Calculated properties

hydroxylated α-cristobalite SiO2(101) (single silanols, 4.9 OH/nm²), reaction O-B(OMe)2* + H2O → O-B(OH)(OMe)* + MeOH (co-reactant's ligand exchange; following O-H* + B(OMe)3 → O-B(OMe)2* + MeOH; the grafted B is bonded to one O of the surface), simulation box cross-sectional area: 1.63 nm2 / r²SCAN+rVV10 (remark: this method missed its lab check on barriers; a higher saddle may lie on the way) / ΔE‡ relative to the adsorbed reactants 0.79 eV / energy of the transition state with respect to the infinitely separated reactants 0.02 eV / reverse energy barrier from the product state before desorption 0.51 eV / overall energy barrier including desorption (largest rise from any state to a subsequent one) 1.09 eV
amorphous Hf2Si2O5N2 network, reaction Si-N + H2 → Si-H + H-N of one molecule with one Si-N bond, at one 1.74 Å bond picked as typical, with the attacked Si bonded to 1 O and 3 N, and the leaving N to 2 Si and 1 Hf at angles of 91° and 138° to the bond, at the transition state / r²SCAN+rVV10 (remark: a learned potential made the glass; other bonds change too; the attacked bond doesn't fully break) / imaginary vibrational frequency with the remaining glass atoms frozen 1056 1/cm / interatomic distance from the attacked Si center to the leaving-group N 2.05 Å / distance of the molecule's attacking hydrogen atom from the attacked silicon atom 1.67 Å / H···H distance (attacking atom of the molecule to transferred atom) 0.98 Å / r(leaving N···transferred H) 1.38 Å
HfZrO4 (Pc, No. 7), substitutional Y impurity at the Zr site (Y_{Zr}), total spin moment of 1 μB in the 0 charge state and 0 μB in the -1 charge state / DFT (r2SCAN) (remark: the same atoms are lower as another defect) / ΔQ (0/-1) 2.30 amu^½ Å / max. atomic displacement, 0/-1 0.14 Å
aqueous Ti-O scission with F⁻ as the etching species (Ti(OH)F2-OTi(OH)3 cluster for TiO2), 3 added explicit waters, c(etchant) = 1 mol/L, via initial addition of the new group to the metal / PBE0-D3(BJ)/SMD//B3LYP-D4 (remark: this method missed its lab check; includes the metal's uptake of water; the metal may hold too few waters; forms with a further bridge, which can be much lower, were left out) / Gibbs free energy of the reactant complex relative to the separated reactants at 25 °C -16.2 kJ/mol / relative Gibbs energy of TS1 (Ti-F bond forming and H transfer, 25 °C, separated reactants taken as zero) 12.9 kJ/mol / Gibbs free energy of the first intermediate (bond intact, new non-water ligand on the metal) relative to the separated reactants at 25 °C -35.1 kJ/mol / Gibbs free energy change from the isolated reactants to the second transition state (hydrogen transfer) at 25 °C -5.4 kJ/mol / G(INT2) − G(separated reactants) at 25 °C (bond intact, new non-aqua ligand on the metal) -21.7 kJ/mol / product-complex free energy at 25 °C, referenced to the free reactants -4.9 kJ/mol
aqueous-phase reaction of H3PO4 with Si(OH)3-SiH3 (Si cluster model) that breaks the Si-Si bond, associative pathway, 3 additional explicit waters, etchant concentration 1 mol/L / ωB97M-V/SMD//B3LYP-D4 (remark: this method missed its lab check) / ΔGIM relative to the sum of the isolated reactants (adduct intermediate, T = 25 °C) 50.8 kJ/mol
Ruddlesden-Popper phase Ba4Hf3O10, I4/mmm phase, (001) film, biaxial strain of 0% / DFT-PBEsol (remark: not checked against measurements; its symmetry isn't settled) / minimum Γ-point optical phonon wavenumber (34-atom cell, without LO/TO splitting) 21 1/cm / highest Γ-point optical phonon frequency (34-atom cell, without LO-TO splitting) 813 1/cm
thermal ALD of Cu on Cu(111) from [Cu(N,N'-diisopropylacetamidinate)]2, then (CH3)2NNH2, doses: 10 Pa for 2 s then 100 Pa for 10 s, with 5 s purges, iPr-amd: N,N'-diisopropylacetamidinate / a mean-field microkinetic model on rev-vdW-DF2 (worse than guessing on published processes) (remark: this model missed its lab check; the precursor already loosens a ligand as it lands; the model has no sink for the precursor's carbon, so any that stays limits growth; unlimited, CVD-like growth from an endless supply of gas) / net number of Cu atoms deposited per unit area per cycle at 100 °C 10 atoms/nm² / net number of Cu atoms deposited per unit area per cycle at 300 °C 2700 atoms/nm²
Rh(acac)(cod) adsorbed on Rh(100), acac: acetylacetonate, cod: 1,5-cyclooctadiene / optB88-vdW//rev-vdW-DF2 (remark: the same calculation in rev-vdW-DF2 missed its lab check; some starts fell apart, so it may be short-lived) / ΔE_ads (negative for stable adsorption) -3.23 eV / formation energy referenced to solid Rh and gas-phase CH4, H2O and H2 10.10 eV
amorphous form of Ga2O3, O atom (bonded to 3 Ga; 3.79 Å from the defect) at interstitial H (charge +1; as a hydroxyl; nearest metals Ga at 2.4 Å, Ga at 2.5 Å, Ga at 2.8 Å, Ga at 3.0 Å and Ga at 3.1 Å) / HSE06 on r²SCAN geometries (remark: such values missed their lab check; a learned potential made the glass; includes a lasting rearrangement of the glass; the sign means little, as η is near 1) / ¹⁷O C_Q 4.80 MHz
amorphous In-Zn oxide (In:Zn = 1:5), In atom (with a share of the trapped electrons; neighbours O at 2.13, 2.17 and 2.35 Å; nearest metal Zn at 2.64 Å; 2.64 Å from the defect) at interstitial H (charge -1; as a hydroxyl; nearest metals Zn at 2.2 Å, Zn at 2.3 Å, Zn at 2.4 Å, Zn at 2.4 Å and Zn at 2.5 Å) / LAK ΔSCF on r²SCAN geometries (remark: not checked against measurements; a learned potential made the glass; metals trap two of the electrons, and in HSE06 such forms are almost never as stable as charge +1; includes a lasting rearrangement of the glass; without the cell's charged background, about 0.2 eV higher per unit of positive charge) / In 3d binding energy relative to the average for indium in the defect-free film 0.06 eV
interstitial O2 molecule in a-InGaO with In:Ga = 3:1, average over sites adjacent to voids / HSE06 (relaxed in HSE06) (remark: a learned potential made the glass; not checked against measurements, and a related check on crystals missed) / (0/-) level's depth below the conduction band minimum 0.60 eV / (-/2-) level's depth below the conduction band minimum 0.26 eV
CaTiO3-based perovskite alloy with 6 Sr on the Ca sublattice and 6 Zr on the Ti sublattice per 8 formula units, SG P1, 1 SQS cell, unstressed / r²SCAN+rVV10 (remark: not checked against measurements) / fraction of O character at the top of the valence band 0.95 / Ti-projected weight of the conduction band edge 0.70 / Zr-projected weight of the conduction band edge 0.17 / O-projected weight of the conduction band edge 0.09
H-capped Si0.5Ge0.5(100)-(2×1) surface (one H per dimer atom) to which 3.3 O per nm² have been added, recoil ejection of SiO from the surface, collective kick of the SiO unit (shared ligands in) along the surface normal, outward, 3 Si–Ge and 1 O–Si bonds to the surface, Si at −3.54 Å relative to the highest atom, 1.22 nm² cell, 0 K / r²SCAN molecular dynamics (remark: not checked against measurements; it probably has to squeeze past another atom; the threshold for a recoil of one of its atoms alone could be quite different) / minimum recoil kinetic energy needed to escape the surface 14.4 eV / threshold recoil energy / frozen-atom removal energy 1.86
4H-SiC (P63mc, No. 186), substitutional Sc impurity at the Si site paired with a substitutional vanadium impurity at the Si site, 4H polytype, charge -1, spin 1/2, on the quasi-cubic site of Si and the quasi-cubic site of Si, about C1 symmetry, nucleus: Sc with 4 C at 2.10 to 2.14 Å, part of the defect, 3.09 Å from the atom with the most spin / DD-PBE0 on HSE06 geometries / N↑ − N↓ in the atom's Voronoi cell -0.006 electrons
(V_O + H) complex near the interface of an amorphous Al2O3 layer on ZnO(11-20), 0.5 Å deep in ZnO, measured from interface 1 / hybrid DFT (HSE06) (remark: one site in one model; not checked against measurements) / binding energy of H relative to a free H atom (positive if bound), charge state +1 before and after binding 3.51 eV / binding energy relative to an isolated H atom with the Fermi level at the conduction band minimum of ZnO (positive = bound) 2.91 eV
amorphous Na2Si2O5 with one added Co atom, total charge +2, sample mean over the set of cells / DD-PBE0 on r²SCAN geometries (remark: not checked against measurements; a learned potential made the glass; a lower path may be missing) / diffusion barrier for 10 Å of travel starting at the global-minimum site 2.02 eV
BPSG with an atomic ratio B:P:Si = 3:2:14 (modeled as Si28B6P4O75), reaction Si-O + H2S → Si-SH + H-O of one molecule with one Si-O bond, single reaction site chosen for low E_product, 1.6 Å bond, first shell of attacked Si: 4 O, of leaving O: 1 B and 1 Si, θ(Si–O–B) = 140° / r²SCAN+rVV10 (remark: not checked against measurements; the glass is a bond-switching model) / energy of the molecular precursor state relative to the gas-phase molecule plus the empty glass -0.39 eV
fluorinated (-111)-oriented slab of monoclinic HfO2 with 18.3 × 10¹⁴ fluorine atoms per cm², ligand transfer F* + SiCl(CH3)3 → Cl* + SiF(CH3)3, which hands Cl to a top Hf atom (originally bonded to 5 F and 3 O), periodic surface cell, 1.31 nm² in area / transition-state theory on r²SCAN+rVV10 (remark: this method missed its lab check on barriers; a lower path may exist; a surface atom is also pulled from its site; the starting site has a lower form; the surface is metastable, as it has a lower form) / log10 of the pseudo-first-order rate constant in s⁻¹ per free site, from the gas at 1 Torr and 150 °C -12.1 / log10 of the pseudo-first-order rate constant in s⁻¹ per free site, from the gas at 1 Torr and 250 °C -9.8 / log10 of the pseudo-first-order rate constant in s⁻¹ per free site, from the gas at 1 Torr and 350 °C -8.2 / log10 k (k in s⁻¹) at 150 °C, starting from the adsorbed state -6.9 / log10 k (k in s⁻¹) at 250 °C, starting from the adsorbed state -3.4 / log10 k (k in s⁻¹) at 350 °C, starting from the adsorbed state -1.0
In on Si's site near the interface of pseudomorphic Si0.75Ge0.25 on Si(001), 2.0 Å into the Si from interface 1, at a site bonded to 4 Si / hybrid DFT (HSE06) (remark: one site in one model) / M_tot (spin) for charge state -1 0.00 μ_B / nearest-neighbor distance of the In atom, to Si, charge state -1 2.516 Å / IAO atomic charge of In for the defect in charge state -1 -0.10 e
rhombohedral YOF (R-3m, No. 166), substitutional As impurity at the F site (As_{F}), growth conditions chosen to minimise the dopant's formation energy, chemical potentials of 0 eV (As) and -4.97 eV (F) referenced to the elements / r²SCAN with HSE06 band edges (remark: not checked against measurements) / formation energy in the +2 charge state with the Fermi level at the valence band maximum -0.75 eV
interstitial H in amorphous In-W-Zn oxide (In:W:Zn = 3:1:2), 155-atom sample no. 4, Fermi level at the conduction band minimum, against ½H2 / hybrid DFT (HSE06) (remark: a learned potential made the glass; not checked against measurements) / formation energy of the energetically most favourable site, charge +1 -0.99 eV / ΔEf(q = -1) at the lowest-energy site, with q = -1 limited to the hydride 0.13 eV
O-doped Ge (Fd-3m, 3.12 at.% substitutional O, 1.4×10²¹ cm⁻³), periodic array of neutral dopants, at the undoped r2SCAN lattice, site symmetry mm2, no spin-orbit coupling, conduction band edge taken at L / TASK on r²SCAN geometries (remark: not checked against measurements; the host is distorted throughout the cell; another form is close in energy, and other methods may prefer it; its carriers are neither clearly free nor bound; the conduction band edge is ill-defined) / energy shift on doping of the lowest component of the split conduction band minimum -0.311 eV / spectral weight (split conduction band edge, lowest level) 20 % / ΔE of the second-lowest split CBM level (doped minus undoped) 0.155 eV / spectral weight of the second-lowest level of the split conduction band edge 24 % / shift ΔE of the third-lowest CBM-derived level upon doping 0.200 eV / percentage spectral weight of the third-lowest split CBM level 15 %
the aqueous oxidation of the Si-Si bond of SiF3-SiH2OH (a cluster model of silicon) by H2O2, 3 further explicit waters, etchant at 1 mol/L, multistep oxidation / PBE0-D3(BJ)/SMD//B3LYP-D4 (remark: this method missed its lab check) / free energy of activation ΔG_act (25 °C, max. rise from reactants or any prior minimum) 33.3 kJ/mol / decadic logarithm of the Eyring–Polanyi rate per bond in s⁻¹ at 25 °C with etchant at 1 mol dm⁻³ 7.0
reaction SiH3N(CH3)2* → SiH2N(CH3)2* + H* on Si-terminated PtSi(011) (axes b < a < c) precovered with 3.8 CH2CHCH2 per nm², slab area 1.58 × 10⁻¹⁴ cm² per cell / rev-vdW-DF2 (remark: this method missed its lab check on clean surfaces' barriers) / transition-state energy relative to the adsorbed reactant 0.40 eV